{"compound": "gaseous TaCl(OEt)⁻", "system": "triplet, anion of: chloro(ethoxo)tantalum", "method": "ωB97X-D3(BJ)", "remark": "a ground state's spin is unsure", "charge on the Ta atom from Hirshfeld population analysis (HPA) [e]": -0.32, "charge on the Cl atom from Hirshfeld population analysis (HPA) [e]": -0.37, "sum of Hirshfeld atomic charges over the ethoxo ligand [e]": -0.31, "net Hirshfeld spin population at the Ta site": 1.99, "net Hirshfeld spin population at the Cl site": 0.01, "Hirshfeld spin on the OEt group": 0.00}
{"compound": "gaseous TaHCl4⁺", "system": "doublet, cation of: tetrachlorohydridotantalum", "method": "ωB97X-D3(BJ)", "charge on the Ta atom from Hirshfeld population analysis (HPA) [e]": 0.69, "charge on the H atom from Hirshfeld population analysis (HPA) [e]": 0.13, "least positive Hirshfeld charge at a single Cl center [e]": 0.04, "most positive Cl net atomic charge by Hirshfeld partitioning [e]": 0.05, "net Hirshfeld spin population at the Ta site": 0.10, "net Hirshfeld spin population at the H site": 0.69}
{"compound": "gaseous TaH2F⁺", "system": "doublet, cation of: fluorodihydridotantalum", "method": "ωB97X-D3(BJ)", "charge on the Ta atom from Hirshfeld population analysis (HPA) [e]": 1.18, "per-atom H Hirshfeld charge [e]": -0.05, "charge on the F atom from Hirshfeld population analysis (HPA) [e]": -0.08, "net Hirshfeld spin population at the Ta site": 0.99, "Hirshfeld spin population on each H atom": 0.01, "net Hirshfeld spin population at the F site": 0.00}
{"compound": "gaseous Ta(tBu)Cl4", "system": "name: (tert-butyl)tetrachlorotantalum", "method": "ωB97X-D3(BJ)", "charge on the Ta atom from Hirshfeld population analysis (HPA) [e]": 0.63, "net Hirshfeld charge on the tert-butyl fragment [e]": -0.02, "least positive Hirshfeld charge at a single Cl center [e]": -0.16, "most positive Cl net atomic charge by Hirshfeld partitioning [e]": -0.15}